{"formula": "(110) BRu surface", "sg": "I41md, No. 109", "case": "film 4.0 angstroms in thickness", "xc": "optPBE-vdW", "work function [eV]": 5.13}
{"formula": "Cu3Pd", "case": "(100)-oriented film, approx. thickness 7 Å, Zn instead of the outermost Cu", "xc": "r2SCAN", "work function [eV]": 4.51}
{"formula": "IrMgZn", "case": "(110)-oriented film, approx. thickness 9 Å, Al instead of the outermost Mg", "xc": "HSE06", "work function [eV]": 4.72}
{"formula": "Sn3S4Se2", "case": "As substituting for Se in a sheet, 16.7% As", "xc": "PBEsol", "remark": "doubtful", "work function [eV]": 5.94}
{"formula": "(101) Ni3WZn2 surface", "sg": "P4/mmm, No. 123", "case": "film 5.1 angstroms in thickness", "xc": "HSE06", "work function [eV]": 4.24}
{"formula": "CdO", "case": "(10-10)-oriented film, approx. thickness 13 Å, Se instead of the outermost O", "xc": "HSE06", "work function [eV]": 5.28}
{"formula": "(110) EuHg surface", "sg": "Pm-3m, No. 221", "case": "film 5.4 angstroms in thickness", "xc": "PBEsol+SOC", "work function [eV]": 2.97}
{"formula": "RhAu3Cu4", "sg": "C2/m", "case": "(100) surface, 8.0 Å film", "xc": "HSE06", "work function [eV]": 4.66}
{"formula": "(11-20) C3Si4Sn surface", "sg": "R3m, No. 160", "case": "film 8.3 angstroms in thickness", "xc": "PBEsol", "work function [eV]": 4.83}
{"formula": "(101) BaCu2P2 surface", "sg": "I4/mmm, No. 139", "case": "film 11.3 angstroms in thickness", "xc": "vdW-DF2", "work function [eV]": 4.77}
{"formula": "(100) TiV5 surface", "sg": "Cmmm, No. 65", "case": "film 10.8 angstroms in thickness", "xc": "LDA", "work function [eV]": 4.89}
{"formula": "(010) Al2Co3Ti surface", "sg": "Cmmm, No. 65", "case": "film 6.1 angstroms in thickness", "xc": "PBEsol", "work function [eV]": 4.74}
{"formula": "Cu3NiPt2", "case": "(001)-oriented film, ~11 Å thick, indexed on the ordered crystal's axes, outermost Cu replaced by Fe", "xc": "HSE06", "remark": "doubtful", "work function [eV]": 4.69}
{"formula": "(100) Ir2Ti surface", "sg": "Cmmm, No. 65", "case": "film 7.7 angstroms in thickness", "xc": "LDA", "work function [eV]": 4.48}
{"formula": "La2PtGa", "sg": "P21/m", "case": "(010) surface, 13.0 Å film", "xc": "r2SCAN", "work function [eV]": 3.09}
{"formula": "TaRh3", "sg": "P63/mmc", "case": "(0001) surface, 19.9 Å film", "xc": "r2SCAN+D3(BJ)", "work function [eV]": 4.97}